First-principles data

r2SCAN+rVV10 predicts that a neutral Cl interstitial in Cs4ClI3 (#65) (32-atom supercell) has a net spin moment of the cell of 1 μB and a largest spin moment on one atom of 0.412 μB. r2SCAN+D4 predicts that Ag incorporated on the Al sublattice in ZnAl2O4 spinel (#227) (6.25% Ag substitution) has a net spin moment of the cell of 2 μB and a largest spin moment on one atom of 0.772 μB. r²SCAN predicts that Ce incorporated on the Sr sublattice in SrO2 (#63) (1/12 substitution) has a net spin moment of the cell of 2 μB and a largest spin moment on one atom of 0.710 μB. N12 gives As incorporated on the Se sublattice in GaPSe4 (#112) (1/32 substitution) a net spin moment of the cell of 1 μB and a largest spin moment on one atom of 0.137 μB. TM predicts that Sr substituting for Zr in monoclinic ZrO2 (P21/c) (1 in 8) (remark: doubtful: the moment doesn't fit the electron count, so bands are partly filled on this k-mesh) has a net spin moment of the cell of 0.997 μB and a largest spin moment on one atom of 0.371 μB. r²SCAN predicts that As incorporated on the O sublattice (site 1 of 2) in ramsdellite TiO2 (#62) (1/16 substitution) has a net spin moment of the cell of 1 μB and a largest spin moment on one atom of 0.422 μB. AM05 predicts that a neutral vacant As site (site 2 of 4) in In5Ga2P3As4 (#8) (42-atom supercell) (remark: doubtful: the moment doesn't fit the electron count, so bands are partly filled on this k-mesh) has a net spin moment of the cell of 0.556 μB and a largest spin moment on one atom of 0.108 μB. PBEsol gives Fe incorporated on the Sn sublattice in Ba3Sn2O7 (#139) (1/4 substitution) a net spin moment of the cell of 4 μB and a largest spin moment on one atom of 3.008 μB. LDA gives Re incorporated on the Ga sublattice in beta-GaS (1/16 substitution) (remark: doubtful) a net spin moment of the cell of 0.373 μB and a largest spin moment on one atom of 0.233 μB. PBEsol predicts that a neutral vacant O site in Ba2LaFeO6 (#225) (30-atom supercell) (remark: not the ground state) has a net spin moment of the cell of 9 μB and a largest spin moment on one atom of 2.846 μB. r2SCAN+D3(BJ) gives a neutral Ga-on-As antisite in In3GaP3As (Amm2) (32-atom cell) (remark: doubtful: the moment doesn't fit the electron count, so bands are partly filled on this k-mesh) a net spin moment of the cell of 0.778 μB and a largest spin moment on one atom of 0.106 μB. LDA predicts that Sc incorporated on the Ca sublattice in rock-salt CaO (#225) (6.25% Sc substitution) (remark: doubtful: the moment doesn't fit the electron count, so bands are partly filled on this k-mesh) has a net spin moment of the cell of 0.748 μB and a largest spin moment on one atom of 0.194 μB. r²SCAN predicts that As incorporated on the Se sublattice (next to 3 K, 2 Sr and 1 Th) in K2SrThSe4 (#10) (1/16 substitution) has a net spin moment of the cell of 1 μB. PBEsol+U gives Y substituting for Ca in CaCr2O6 (C2/m) (1 in 4) a net spin moment of the cell of 9 μB and a largest spin moment on one atom of 1.584 μB. PBEsol+D3(BJ) predicts that P incorporated on the O sublattice in hexagonal HgO (1/12 substitution) has a net spin moment of the cell of 1 μB and a largest spin moment on one atom of 0.242 μB. r²SCAN gives Co incorporated on the Ag sublattice in LaAgCdP2 (#156) (1/9 substitution) a net spin moment of the cell of 2 μB and a largest spin moment on one atom of 1.881 μB. LDA gives Fe incorporated on the Zn sublattice in wurtzite ZnSe (#186) (12.5% Fe substitution) a net spin moment of the cell of 4 μB and a largest spin moment on one atom of 3.340 μB. r²SCAN predicts that Sn incorporated on the Al sublattice in SrGaAlS4 (#125) (1/4 substitution) has a net spin moment of the cell of 1 μB and a largest spin moment on one atom of 0.185 μB. HSE06+D3(BJ) gives Sc incorporated on the Ge sublattice in GeS2 (#137) (1/8 substitution) (remark: doubtful) a net spin moment of the cell of 0.500 μB and a largest spin moment on one atom of 0.168 μB. r2SCAN+rVV10 gives a neutral vacant Br site in TaOCl2Br (#12) (30-atom supercell) a net spin moment of the cell of 1 μB and a largest spin moment on one atom of 0.197 μB. TM predicts that a neutral vacant Cu site in FrCuCl3 (#15) (30-atom supercell) has a net spin moment of the cell of 3 μB and a largest spin moment on one atom of 0.544 μB. r²SCAN gives Zr incorporated on the Cu sublattice in Cu2ZnSnS4 (#121) (1/10 substitution) (remark: doubtful: the moment doesn't fit the electron count, so bands are partly filled on this k-mesh) a net spin moment of the cell of 0.869 μB and a largest spin moment on one atom of 0.208 μB. LDA+U predicts that Ti incorporated on the Bi sublattice in SrBi2O6 (#162) (1/6 substitution) has a net spin moment of the cell of 0.999 μB and a largest spin moment on one atom of 0.123 μB. PBEsol gives Er incorporated on the In sublattice (4-fold site) in InTe (#140) (1/16 substitution) (remark: doubtful) a net spin moment of the cell of 2.368 μB and a largest spin moment on one atom of 2.451 μB. r2SCAN+rVV10 predicts that a neutral Sc-on-Ag antisite defect in Rb2ScAgF6 (#148) (40-atom supercell) (remark: doubtful: the moment doesn't fit the electron count, so bands are partly filled on this k-mesh) has a net spin moment of the cell of 1.403 μB and a largest spin moment on one atom of 0.639 μB. WC gives Ni incorporated on the Cr sublattice (site 2 of 2) in MnCr2SnO6 (#146) (1/8 substitution) a net spin moment of the cell of 4 μB and a largest spin moment on one atom of 4.307 μB. r²SCAN gives Ni incorporated on the Al sublattice (site 2 of 2) in grossite (CaAl4O7) (1/16 substitution) a net spin moment of the cell of 3 μB and a largest spin moment on one atom of 1.965 μB. HSE06 predicts that Sn incorporated on the Sb sublattice (site 2 of 5) in In2Ga4PSb5 (#156) (5% Sn substitution) (remark: doubtful) has a net spin moment of the cell of 0.500 μB and a largest spin moment on one atom of 0.051 μB. PBEsol predicts that As incorporated on the S sublattice in Rb2NiS2 (#71) (25% As substitution) has a net spin moment of the cell of 1 μB and a largest spin moment on one atom of 0.279 μB. r2SCAN+rVV10 predicts that Pb incorporated on the Al sublattice in 3R-CuAlO2 (1/13 substitution) has a net spin moment of the cell of 1 μB and a largest spin moment on one atom of 0.188 μB. r²SCAN gives a neutral vacant Cu site (14-fold site) in MgTiCu4 (#123) (24-atom supercell) (remark: doubtful) a net spin moment of the cell of 3.405 μB. WC predicts that Nb incorporated on the Cu sublattice in stannite-type Cu2CdSnSe4 (1/8 substitution) (remark: doubtful: the moment doesn't fit the electron count, so bands are partly filled on this k-mesh) has a net spin moment of the cell of 1.004 μB and a largest spin moment on one atom of 0.598 μB.